Relaxed structures from a DFT study of interstitial C near the interface of nitrided SiO2 on the polar faces of 4H-SiC

They can include metastable forms and reference structures, such as a clean host or a free molecule. Learned potentials proposed many of the starting structures, and made any amorphous part.

A periodic cell (C84H3N13O62Si122, charge +4), relaxed in r2SCAN:
284
Lattice="11.0972 0 0 -0.4268 11.089 0 -0.4669 -0.38 26.8402" pbc="T T T"
C 8.007 0.741 0.518
C 2.035 2.091 0.677
Si 5.878 4.825 0.736
C 3.299 7.326 0.654
C 0.222 7.991 0.656
C 10.152 2.975 0.756
C 1.234 5.092 0.824
C 6.356 6.632 0.825
N 8.403 8.854 0.848
N 5.421 9.627 0.835
N 5.023 1.419 0.88
N 7.105 3.637 0.916
N 4.23 4.323 0.892
N 2.468 10.291 0.93
N 10.567 11.022 0.885
N 9.269 5.865 0.963
Si 5.014 7.939 1.234
Si 7.125 10.064 1.218
Si 1.594 0.365 1.338
Si 9.75 1.18 1.277
Si 6.705 1.91 1.264
Si 3.758 2.61 1.251
Si 8.108 7.152 1.325
Si 2.003 8.594 1.301
Si 10.075 9.345 1.264
Si 4.147 10.795 1.324
Si 0.78 3.369 1.387
Si 8.829 4.176 1.372
Si 2.945 5.572 1.371
Si -0.13 6.294 1.427
C 5.003 7.851 3.143
C 1.602 0.426 3.237
C 9.698 1.178 3.195
C 6.733 1.906 3.204
C 3.725 2.647 3.213
C 8.867 4.115 3.238
C 2.877 5.598 3.236
C 8.004 7.129 3.204
C 2.006 8.54 3.209
C 10.146 9.292 3.187
C 7.142 10.084 3.163
C 4.158 10.791 3.227
C 0.77 3.369 3.267
C -0.109 6.326 3.288
Si 5.445 3.158 3.463
C 5.877 4.884 3.624
Si 7.698 5.412 3.828
Si 4.51 6.196 3.817
Si 6.715 8.354 3.825
Si 3.712 9.068 3.848
Si 8.856 10.53 3.83
Si 6.284 0.18 3.861
Si 3.305 0.908 3.873
Si 0.317 1.642 3.871
Si 8.438 2.397 3.866
Si 2.46 3.878 3.888
Si 10.582 4.598 3.897
Si 1.59 6.835 3.884
Si 9.719 7.596 3.877
Si 0.739 9.783 3.86
Si 5.903 5.005 5.514
C 7.664 5.403 5.72
C 4.53 6.179 5.713
C 6.705 8.32 5.742
C 8.849 10.512 5.741
C 6.282 0.194 5.772
C 3.318 0.927 5.777
C 0.313 1.637 5.767
C 8.42 2.389 5.768
C 2.467 3.869 5.78
C 10.562 4.595 5.784
C 1.597 6.818 5.782
C 9.707 7.578 5.77
C 3.722 9.057 5.76
C 0.746 9.77 5.761
C 5.478 3.262 6.292
Si 1.583 0.394 6.405
Si 9.714 1.125 6.399
Si 0.733 3.357 6.41
Si 8.855 4.115 6.401
Si 2.877 5.6 6.411
Si -0.121 6.335 6.404
Si 8.007 7.106 6.405
Si 5.004 7.845 6.407
Si 2.019 8.543 6.421
Si 10.136 9.29 6.409
Si 7.153 10.025 6.406
Si 4.15 10.763 6.424
Si 6.816 1.815 6.506
Si 3.618 2.609 6.502
C 5.67 4.072 7.346
C 1.583 0.358 8.28
C 9.698 1.105 8.276
C 0.74 3.342 8.288
C 8.832 4.093 8.277
C 2.882 5.567 8.293
C -0.134 6.317 8.278
C 7.983 7.032 8.296
C 4.995 7.769 8.296
C 2.014 8.514 8.315
C 10.123 9.259 8.299
C 7.136 9.983 8.297
C 4.146 10.729 8.312
C 6.744 1.815 8.367
C 3.684 2.578 8.353
C 5.839 4.779 8.419
Si 1.99 2.05 8.944
Si 10.114 2.831 8.888
Si 1.144 5.103 8.909
Si -0.112 -0.114 8.955
Si 8.024 0.582 8.988
Si 4.995 1.341 8.998
Si 9.279 5.81 8.957
Si 6.295 6.625 8.986
Si 3.285 7.289 8.981
Si 0.297 8.027 8.967
Si 8.424 8.772 8.957
Si 5.43 9.499 8.968
Si 2.43 10.233 8.976
Si 7.273 3.465 9.056
Si 3.967 4.278 9.069
C 10.086 2.833 10.73
C 2.032 2.058 10.784
C 1.165 5.104 10.761
C 9.275 5.796 10.845
C 6.276 6.535 10.842
C 8.417 8.77 10.839
C -0.108 -0.103 10.85
C 8 0.617 10.863
C 4.994 1.359 10.866
C 7.148 3.584 10.882
C 4.138 4.318 10.906
C 3.281 7.267 10.872
C 0.282 8.015 10.865
C 5.418 9.478 10.855
C 2.425 10.228 10.876
Si 0.73 3.335 11.196
Si 1.585 0.382 11.547
Si 9.72 1.135 11.479
Si 6.702 1.841 11.498
Si 3.693 2.574 11.522
Si 8.893 4.068 11.496
Si 5.867 4.821 11.525
Si 2.828 5.554 11.541
Si -0.118 6.28 11.524
Si 8 7.044 11.47
Si 4.981 7.751 11.527
Si 1.982 8.497 11.515
Si 10.122 9.275 11.505
Si 7.125 9.983 11.495
Si 4.139 10.712 11.5
C 0.731 3.332 12.912
C 6.688 1.876 13.342
C 7.996 7.052 13.318
C 9.731 1.167 13.362
C 3.687 2.605 13.403
C 8.905 4.048 13.392
C 5.904 4.827 13.409
C 4.97 7.717 13.429
C 1.968 8.483 13.384
C 10.113 9.308 13.401
C 7.112 9.998 13.366
C 4.14 10.704 13.373
C 1.591 0.41 13.515
C 2.824 5.501 13.451
C -0.128 6.252 13.461
Si 0.361 1.836 13.939
Si 2.212 3.733 13.932
Si 6.258 0.147 13.987
Si 3.334 0.876 14.042
Si 8.412 2.351 13.969
Si 5.425 3.121 14.03
Si -0.369 4.386 13.954
Si 7.662 5.33 13.96
Si 9.675 7.583 13.992
Si 6.699 8.256 14.007
Si 3.681 8.977 13.958
Si 8.807 10.547 13.98
Si 4.551 5.961 14.087
Si 1.565 6.737 14.115
Si 0.717 9.736 14.106
C 0.742 3.295 15.234
H 6.701 8.242 15.484
O 8.395 2.184 15.598
O 7.937 5.458 15.564
O 3.484 8.94 15.571
O 8.558 10.734 15.605
N 6.308 0.402 15.715
O 3.643 0.96 15.653
O 4.557 5.675 15.711
N 9.487 7.783 15.691
N 5.384 3.099 15.773
N 0.733 9.422 15.839
N 1.637 6.795 15.874
Si 7.929 0.747 16.238
Si 5.062 1.457 16.324
H 0.732 3.266 16.323
Si 2.135 8.436 16.329
Si 8.979 6.322 16.465
O 10.358 5.444 16.68
Si -0.632 8.78 16.73
Si 5.014 4.495 16.764
Si 0.609 6.248 17.187
O 6.123 5.169 17.738
O 0.026 7.676 17.732
O 7.913 0.861 17.81
O 3.898 3.924 17.825
O 8.225 6.762 17.789
O 2.603 8.407 17.846
O 9.749 9.694 17.85
O 4.901 1.507 17.928
O 1.157 5.645 18.603
Si 6.867 6.349 18.558
O 5.949 7.674 18.711
Si 3.985 2.588 18.755
O 0.273 0.653 18.854
O 2.509 1.993 18.992
Si 10.003 10.473 19.243
Si 7.615 0.377 19.317
Si 2.468 8.853 19.381
O 6.023 10.334 19.363
O 2.069 10.418 19.372
Si 1.72 0.737 19.584
O 9.001 -0.242 19.832
Si 5.526 8.83 19.766
O 7.423 5.815 19.973
Si 0.676 6.377 20.01
O 3.938 8.773 20.033
O 10.138 6.208 20.115
O 1.421 7.833 20.1
O 7.396 1.728 20.175
O 4.664 2.819 20.19
O -0.379 9.789 20.57
Si 8.806 5.518 20.756
O 8.911 3.894 20.902
O 1.432 0.842 21.194
O 6.215 8.427 21.173
Si 7.911 2.704 21.369
O 1.195 5.643 21.37
Si 5.122 2.576 21.706
Si 0.219 10.647 21.827
O 6.529 3.346 21.964
O 5.411 1.031 22.134
O 8.602 6.145 22.237
O 7.591 10.408 22.194
O 8.664 1.827 22.519
Si 6.594 9.193 22.52
O 3.906 3.047 22.663
O 10.546 0.014 22.794
O 1.273 9.87 22.801
Si 8.994 0.315 22.988
Si 1.289 5.775 22.958
O 5.305 9.79 23.296
O 2.418 6.849 23.429
Si 5.269 0.224 23.521
O 1.742 4.334 23.523
Si 7.752 6.618 23.489
O 7.304 8.148 23.495
O 6.439 5.666 23.693
O -0.074 6.199 23.72
O 3.718 0.215 23.913
Si 3.101 3.594 23.919
Si 2.039 10.33 24.147
O 8.656 0.033 24.58
O 4.139 4.624 24.645
Si 5.223 5.784 24.694
O 6.137 0.891 24.762
O 8.622 6.521 24.842
O 4.623 7.273 24.769
Si 3.004 7.504 24.763
O 2.587 9.029 24.933
O 2.631 2.51 25.032
O 1.502 0.086 25.143
Si 10.142 6.081 25.059
O -0.069 2.134 25.169
O 8.254 2.418 25.34
Si 7.609 0.899 25.447
O 10.03 4.49 25.435
Si 1.407 1.625 25.618
Si 9.745 2.933 25.755
O 2.527 6.683 26.103
O -0.277 7.175 26.103
O 5.827 5.478 26.269
H 0.794 4.708 26.573

A periodic cell (C84H3N13O62Si122, charge +4), relaxed in r2SCAN:
284
Lattice="11.0972 0 0 -0.4268 11.089 0 -0.4669 -0.38 26.8402" pbc="T T T"
C 7.996 0.7 0.488
C 0.212 7.956 0.649
C 2.032 2.064 0.697
C 6.354 6.523 0.718
C 3.285 7.29 0.664
C 10.14 2.946 0.754
C 1.223 5.063 0.845
N 5.408 9.574 0.848
N 5.004 1.377 0.884
N 7.1 3.612 0.937
N 8.378 8.799 0.865
N 2.453 10.253 0.931
N 10.553 10.976 0.871
N 4.201 4.285 0.964
N 9.257 5.839 0.982
Si 9.741 1.137 1.207
Si 6.687 1.889 1.229
Si 5.029 7.854 1.223
Si 10.053 9.292 1.25
Si 7.106 10.017 1.194
Si 1.587 0.331 1.315
Si 3.76 2.59 1.292
Si 8.791 4.156 1.337
Si 1.994 8.551 1.293
Si 4.136 10.753 1.308
Si 0.772 3.336 1.381
Si 5.851 4.792 1.37
Si 2.948 5.523 1.393
Si -0.146 6.262 1.421
Si 8.056 7.092 1.356
C 1.583 0.381 3.23
C 9.71 1.12 3.166
C 6.727 1.838 3.154
C 7.992 7.077 3.249
C 4.999 7.772 3.171
C 1.991 8.498 3.209
C 10.129 9.251 3.185
C 7.13 10.032 3.163
C 4.14 10.732 3.226
C 3.734 2.588 3.259
C 0.758 3.337 3.275
C 8.848 4.11 3.25
C 5.876 4.84 3.275
C 2.89 5.561 3.284
C -0.114 6.298 3.292
Si 8.444 2.359 3.615
Si 5.463 3.091 3.713
Si 6.269 0.127 3.818
Si 3.287 0.859 3.849
Si 0.315 1.609 3.846
Si 6.698 8.302 3.827
Si 3.706 8.993 3.825
Si 0.724 9.739 3.843
Si 8.835 10.48 3.803
Si 2.466 3.831 3.878
Si 10.569 4.577 3.872
Si 7.579 5.366 3.873
Si 4.587 6.068 3.87
Si 1.596 6.79 3.881
Si 9.701 7.554 3.874
C 8.469 2.433 5.684
C 7.224 2.818 5.67
C 5.904 3.137 5.675
C 8.805 10.506 5.729
C 6.212 0.048 5.757
C 3.279 0.845 5.771
C 0.284 1.616 5.758
C 2.466 3.827 5.784
C 10.575 4.593 5.77
C 7.597 5.416 5.786
C 4.588 6.045 5.773
C 1.596 6.778 5.782
C 9.701 7.57 5.774
C 6.688 8.29 5.752
C 3.685 8.959 5.75
C 0.721 9.736 5.755
Si 1.537 0.345 6.406
Si 9.741 1.057 6.417
Si 0.713 3.337 6.417
Si 2.883 5.569 6.428
Si -0.112 6.348 6.415
Si 8.002 7.125 6.422
Si 4.995 7.783 6.42
Si 1.989 8.496 6.424
Si 10.121 9.27 6.414
Si 7.124 9.969 6.421
Si 4.066 10.636 6.425
Si 3.448 2.494 6.529
Si 8.905 4.313 6.473
Si 5.92 4.968 6.464
Si 6.28 1.527 6.725
C 1.561 0.368 8.277
C 9.648 1.127 8.263
C 3.733 2.598 8.315
C 0.72 3.344 8.281
C 8.814 4.097 8.282
C 5.842 4.821 8.307
C 2.87 5.563 8.292
C -0.143 6.316 8.283
C 7.976 7.059 8.309
C 4.982 7.776 8.305
C 1.99 8.51 8.316
C 10.103 9.272 8.3
C 7.11 9.994 8.303
C 4.114 10.718 8.315
C 6.658 1.838 8.42
Si 1.975 2.072 8.928
Si 10.083 2.85 8.891
Si 1.154 5.109 8.911
Si -0.134 -0.111 8.961
Si 7.983 0.595 8.994
Si 7.117 3.614 8.976
Si 4.13 4.352 8.979
Si 9.264 5.836 8.971
Si 6.269 6.57 8.974
Si 3.276 7.284 8.978
Si 0.28 8.029 8.974
Si 8.405 8.777 8.969
Si 5.406 9.483 8.978
Si 2.398 10.222 8.986
Si 4.928 1.325 9.055
C 10.072 2.841 10.723
C -0.124 -0.088 10.846
C 2.033 2.078 10.766
C 7.128 3.599 10.841
C 1.154 5.114 10.758
C 9.261 5.806 10.847
C 6.265 6.548 10.848
C 8.402 8.785 10.845
C 7.98 0.632 10.856
C 4.966 1.362 10.892
C 4.139 4.33 10.863
C 3.269 7.273 10.868
C 0.265 8.023 10.866
C 5.4 9.487 10.86
C 2.408 10.232 10.876
Si 0.714 3.351 11.182
Si 1.577 0.394 11.544
Si 9.702 1.15 11.478
Si 6.691 1.874 11.488
Si 3.687 2.614 11.518
Si 8.857 4.071 11.476
Si 5.855 4.828 11.515
Si 2.833 5.547 11.523
Si -0.13 6.284 11.524
Si 7.979 7.054 11.471
Si 4.972 7.752 11.528
Si 1.971 8.495 11.518
Si 10.106 9.284 11.51
Si 7.107 9.995 11.498
Si 4.121 10.713 11.516
C 0.729 3.328 12.899
C 6.676 1.888 13.334
C 7.988 7.062 13.318
C 9.718 1.175 13.355
C 3.677 2.617 13.399
C 8.893 4.053 13.374
C 5.896 4.834 13.406
C 2.816 5.506 13.44
C 4.96 7.724 13.43
C 1.959 8.488 13.382
C 10.104 9.318 13.399
C 7.1 10.01 13.366
C 4.127 10.712 13.381
C 1.584 0.419 13.508
C -0.136 6.256 13.456
Si 0.35 1.84 13.931
Si 2.204 3.743 13.926
Si -0.384 4.392 13.936
Si 6.248 0.162 13.99
Si 3.327 0.89 14.047
Si 8.399 2.362 13.963
Si 5.416 3.134 14.031
Si 7.654 5.337 13.956
Si 9.667 7.589 13.99
Si 6.689 8.264 14.007
Si 3.673 8.982 13.962
Si 8.796 10.555 13.979
Si 4.542 5.966 14.087
Si 1.56 6.739 14.115
Si 0.711 9.74 14.106
C 0.728 3.301 15.217
H 6.695 8.255 15.485
O 8.388 2.194 15.59
O 7.95 5.458 15.555
O 3.478 8.947 15.573
O 8.548 10.746 15.6
N 6.298 0.418 15.716
O 3.636 0.976 15.657
O 4.545 5.681 15.71
N 9.49 7.787 15.686
N 5.374 3.111 15.772
N 0.732 9.427 15.834
N 1.635 6.799 15.871
Si 7.922 0.759 16.238
Si 5.055 1.474 16.337
H 0.706 3.278 16.305
Si 2.132 8.438 16.334
Si 8.987 6.323 16.461
O 10.367 5.448 16.677
Si -0.632 8.784 16.73
Si 5.011 4.507 16.77
Si 0.614 6.252 17.196
O 6.135 5.18 17.721
O 0.03 7.683 17.729
O 7.915 0.873 17.807
O 3.905 3.94 17.841
O 8.234 6.772 17.779
O 2.602 8.406 17.846
O 9.748 9.701 17.84
O 4.911 1.534 17.942
O 1.17 5.648 18.605
Si 6.879 6.352 18.553
O 5.961 7.677 18.698
O 0.296 0.648 18.838
Si 3.994 2.609 18.784
O 2.523 1.995 18.995
Si 10.018 10.477 19.236
Si 7.626 0.384 19.318
Si 2.48 8.849 19.387
O 6.037 10.337 19.352
O 2.087 10.416 19.373
Si 1.736 0.734 19.584
O 9.018 -0.228 19.82
Si 5.543 8.831 19.759
O 7.444 5.805 19.954
Si 0.7 6.364 20.031
O 3.956 8.77 20.023
O 10.162 6.208 20.121
O 1.441 7.824 20.107
O 7.409 1.738 20.168
O 4.644 2.856 20.231
O -0.366 9.787 20.557
Si 8.823 5.52 20.756
O 8.944 3.896 20.886
O 1.439 0.838 21.189
O 6.24 8.425 21.156
Si 7.938 2.713 21.358
O 1.225 5.622 21.382
Si 5.145 2.628 21.743
Si 0.228 10.642 21.822
O 6.57 3.373 21.951
O 5.411 1.068 22.133
O 8.598 6.156 22.221
O 7.578 10.435 22.16
O 8.687 1.836 22.509
Si 6.604 9.203 22.502
O 10.546 0.006 22.778
O 4.005 3.129 22.766
O 1.273 9.869 22.804
Si 8.996 0.316 22.966
Si 1.326 5.774 22.974
O 5.301 9.799 23.252
O 2.4 6.901 23.429
Si 5.266 0.23 23.5
Si 7.737 6.631 23.472
O 7.342 8.183 23.478
O 1.836 4.374 23.585
O 6.398 5.726 23.647
O -0.063 6.154 23.711
O 3.717 0.215 23.895
Si 3.204 3.67 24.035
Si 2.04 10.333 24.149
O 8.658 0.016 24.554
O 6.136 0.875 24.75
O 4.212 4.683 24.809
Si 5.311 5.861 24.81
O 8.637 6.53 24.805
O 4.603 7.323 24.787
Si 3 7.516 24.779
Si 10.137 6.067 25.039
O 2.562 9.042 24.96
O 1.515 0.112 25.141
O 2.68 2.539 25.09
O -0.037 2.157 25.182
O 8.269 2.389 25.331
Si 7.609 0.876 25.422
O 10.011 4.486 25.454
Si 1.443 1.647 25.627
Si 9.749 2.924 25.747
O 2.498 6.684 26.111
O -0.282 7.15 26.1
O 6.174 5.827 26.194
H 0.801 4.693 26.594

A periodic cell (C84H3N13O62Si122, charge +4), relaxed in r2SCAN:
284
Lattice="11.0972 0 0 -0.4268 11.089 0 -0.4669 -0.38 26.8402" pbc="T T T"
C 7.974 0.684 0.502
C 2.01 2.045 0.681
C 10.134 2.917 0.729
C 6.337 6.492 0.726
C 3.274 7.274 0.665
C 0.202 7.938 0.65
C 1.209 5.047 0.841
N 4.984 1.36 0.89
N 7.082 3.587 0.934
N 8.363 8.766 0.882
N 5.397 9.554 0.852
N 2.439 10.238 0.927
N 10.533 10.95 0.869
N 4.178 4.267 0.955
N 9.247 5.816 0.976
Si 9.726 1.115 1.202
Si 5.019 7.836 1.225
Si 7.09 9.996 1.202
Si 1.571 0.315 1.31
Si 6.656 1.875 1.254
Si 3.731 2.57 1.307
Si 8.786 4.118 1.302
Si 8.043 7.058 1.347
Si 1.987 8.539 1.294
Si 10.042 9.269 1.252
Si 4.122 10.739 1.315
Si 0.758 3.317 1.369
Si 5.821 4.757 1.369
Si 2.935 5.507 1.39
Si -0.155 6.244 1.415
C 1.561 0.365 3.222
C 9.694 1.101 3.164
C 6.679 1.83 3.193
C 3.689 2.57 3.226
C 8.848 4.058 3.202
C 4.994 7.756 3.179
C 1.987 8.49 3.209
C 10.117 9.226 3.19
C 7.123 10.007 3.169
C 4.128 10.719 3.224
C 0.736 3.326 3.264
C 5.837 4.795 3.273
C 2.879 5.551 3.276
C -0.121 6.282 3.293
C 7.979 7.026 3.281
Si 8.398 2.309 3.609
Si 7.552 5.276 3.735
Si 6.256 0.11 3.829
Si 0.301 1.6 3.84
Si 6.692 8.278 3.821
Si 3.704 8.992 3.833
Si 0.718 9.729 3.842
Si 8.83 10.463 3.805
Si 3.266 0.85 3.859
Si 5.383 3.057 3.85
Si 2.444 3.82 3.881
Si 10.556 4.56 3.859
Si 4.577 6.052 3.869
Si 1.598 6.785 3.873
Si 9.695 7.529 3.862
C 8.323 2.278 5.688
C 7.891 3.505 5.665
C 7.531 4.817 5.679
C 8.824 10.488 5.736
C 6.248 0.106 5.752
C 3.252 0.852 5.767
C 0.268 1.632 5.75
C 5.335 3.04 5.774
C 2.435 3.834 5.777
C 10.636 4.63 5.77
C 4.601 6.051 5.772
C 1.629 6.814 5.777
C 9.707 7.538 5.776
C 6.698 8.263 5.758
C 3.722 8.991 5.755
C 0.723 9.735 5.755
Si 1.564 0.362 6.4
Si 9.741 1.052 6.415
Si 3.648 2.567 6.415
Si 0.762 3.335 6.42
Si 2.876 5.557 6.417
Si -0.04 6.377 6.423
Si 4.985 7.772 6.432
Si 2.023 8.528 6.425
Si 10.138 9.297 6.421
Si 7.122 10.021 6.419
Si 4.094 10.706 6.417
Si 6.479 1.775 6.487
Si 5.71 4.741 6.462
Si 8.067 7.348 6.54
Si 9.144 4.531 6.706
C 1.569 0.379 8.273
C 9.661 1.144 8.261
C 6.695 1.876 8.309
C 3.716 2.607 8.288
C 0.733 3.353 8.286
C 5.846 4.827 8.306
C 2.878 5.572 8.288
C -0.127 6.332 8.292
C 7.983 7.048 8.332
C 4.989 7.785 8.306
C 2.006 8.526 8.315
C 10.112 9.282 8.304
C 7.117 10.011 8.298
C 4.129 10.736 8.304
C 8.848 4.142 8.392
Si 2.026 2.086 8.916
Si 10.126 2.844 8.919
Si 1.174 5.109 8.92
Si -0.113 -0.088 8.961
Si 7.971 0.64 8.964
Si 4.963 1.369 8.976
Si 7.108 3.609 8.977
Si 4.12 4.329 8.978
Si 9.306 5.874 9.049
Si 6.245 6.561 8.972
Si 3.281 7.291 8.978
Si 0.303 8.053 8.983
Si 8.414 8.83 8.986
Si 5.404 9.505 8.969
Si 2.42 10.248 8.977
C 10.086 2.848 10.741
C -0.119 -0.078 10.845
C 7.982 0.65 10.838
C 4.986 1.381 10.845
C 2.037 2.083 10.761
C 7.137 3.612 10.842
C 1.162 5.124 10.765
C 6.273 6.556 10.845
C 8.407 8.795 10.849
C 4.144 4.341 10.864
C 9.276 5.83 10.892
C 3.276 7.284 10.868
C 0.277 8.036 10.87
C 5.407 9.498 10.851
C 2.416 10.248 10.87
Si 0.736 3.352 11.193
Si 1.585 0.411 11.539
Si 9.703 1.156 11.478
Si 6.692 1.885 11.477
Si 3.697 2.615 11.498
Si 8.865 4.077 11.49
Si 5.858 4.836 11.515
Si 2.844 5.557 11.525
Si -0.108 6.299 11.548
Si 7.976 7.07 11.488
Si 4.979 7.766 11.525
Si 1.985 8.514 11.517
Si 10.119 9.297 11.513
Si 7.105 10.018 11.49
Si 4.132 10.739 11.494
C 0.727 3.348 12.908
C 6.68 1.9 13.326
C 7.989 7.078 13.329
C 9.721 1.185 13.355
C 3.684 2.626 13.387
C 8.898 4.065 13.384
C 5.901 4.847 13.407
C 2.823 5.519 13.443
C 4.965 7.738 13.428
C 1.966 8.502 13.382
C 10.108 9.329 13.4
C 7.104 10.025 13.358
C 4.134 10.729 13.365
C 1.587 0.432 13.505
C -0.126 6.271 13.471
Si 0.355 1.853 13.933
Si 2.212 3.752 13.925
Si 6.25 0.177 13.982
Si 3.331 0.903 14.036
Si 8.4 2.371 13.964
Si 5.418 3.143 14.026
Si -0.375 4.401 13.952
Si 7.656 5.348 13.962
Si 9.672 7.603 13.997
Si 6.69 8.283 14.01
Si 3.679 9.001 13.956
Si 8.798 10.568 13.978
Si 4.548 5.978 14.088
Si 1.571 6.754 14.12
Si 0.717 9.756 14.104
C 0.737 3.309 15.226
H 6.693 8.284 15.487
O 3.636 0.984 15.648
O 8.387 2.201 15.591
O 7.953 5.471 15.56
O 3.483 8.968 15.568
O 8.547 10.752 15.598
N 6.298 0.427 15.709
O 4.551 5.692 15.712
N 9.491 7.802 15.69
N 5.373 3.119 15.768
N 0.735 9.441 15.833
N 1.647 6.817 15.876
Si 7.919 0.764 16.237
Si 5.053 1.481 16.331
H 0.727 3.276 16.315
Si 2.139 8.459 16.334
Si 8.993 6.336 16.465
O 10.375 5.463 16.673
Si -0.627 8.797 16.73
Si 5.013 4.512 16.769
Si 0.622 6.267 17.196
O 6.141 5.18 17.72
O 0.035 7.696 17.73
O 7.91 0.874 17.806
O 3.908 3.945 17.842
O 8.241 6.776 17.786
O 2.605 8.433 17.847
O 9.749 9.714 17.838
O 4.907 1.537 17.937
O 1.173 5.657 18.604
Si 6.884 6.351 18.554
O 5.965 7.676 18.696
O 0.304 0.652 18.842
Si 3.998 2.614 18.786
O 2.527 2.003 19.014
Si 10.02 10.484 19.236
Si 7.627 0.387 19.319
Si 2.484 8.858 19.394
O 6.043 10.336 19.356
O 2.095 10.425 19.397
Si 1.738 0.742 19.6
O 9.022 -0.217 19.822
Si 5.547 8.829 19.759
O 7.446 5.799 19.954
Si 0.702 6.368 20.031
O 3.961 8.769 20.025
O 10.163 6.209 20.124
O 1.445 7.828 20.107
O 7.411 1.74 20.17
O 4.659 2.861 20.228
O -0.368 9.785 20.554
Si 8.825 5.519 20.758
O 8.948 3.895 20.895
O 1.424 0.841 21.203
O 6.245 8.416 21.154
Si 7.942 2.71 21.364
O 1.227 5.623 21.38
Si 5.15 2.624 21.742
Si 0.22 10.634 21.826
O 6.575 3.366 21.962
O 5.413 1.062 22.128
O 8.594 6.157 22.222
O 7.571 10.429 22.163
O 8.693 1.827 22.511
Si 6.599 9.195 22.503
O 10.538 -0.017 22.788
O 4.005 3.12 22.762
O 1.268 9.853 22.797
Si 8.99 0.305 22.973
Si 1.326 5.766 22.973
O 5.29 9.79 23.245
O 2.399 6.892 23.431
Si 5.256 0.221 23.492
Si 7.731 6.625 23.474
O 7.332 8.176 23.484
O 1.834 4.364 23.577
O 6.395 5.715 23.651
O -0.066 6.142 23.711
O 3.706 0.208 23.878
Si 3.199 3.656 24.031
Si 2.036 10.321 24.141
O 8.643 0.007 24.561
O 6.119 0.861 24.75
O 4.206 4.669 24.808
Si 5.306 5.845 24.814
O 8.633 6.522 24.806
O 4.602 7.308 24.795
Si 3 7.508 24.78
Si 10.132 6.05 25.035
O 2.567 9.035 24.954
O 1.507 0.095 25.131
O 2.668 2.524 25.079
O -0.048 2.139 25.151
O 8.25 2.378 25.326
Si 7.589 0.865 25.427
O 9.999 4.468 25.445
Si 1.429 1.631 25.614
Si 9.742 2.901 25.725
O 2.49 6.677 26.111
O -0.288 7.13 26.102
O 6.167 5.804 26.201
H 0.789 4.682 26.59
